Calculated properties

Within HISS, H at an interstitial site near the interface between the MoS2 monolayer and its amorphous SiO2 overlayer (within amorphous SiO2, 5.1 Å off interface 2, attached to 1 O in charge state q = +1, to 1 Si in charge state q = -1) (remark: one site in one model; shallow levels aren't counted; its depth differs with its charge) is found to have a stable charge with the Fermi level at the VBM of monolayer MoS2 of 1 e and a stable charge with the Fermi level at the CBM of monolayer MoS2 of -1 e. a Mo vacancy near the interface of a-HfO2 on single-layer MoS2 (in monolayer MoS2, 3.1 Å from interface 2, coordinated by 6 S) was studied in HSE06+D3(BJ) (remark: one site in one model; shallow levels aren't counted; the carrier is trapped on other atoms nearby; a broken-symmetry spin state), where its stable charge with the Fermi level at the VBM of monolayer MoS2 equals 4 e and its stable charge with the Fermi level at the CBM of monolayer MoS2 equals -2 e.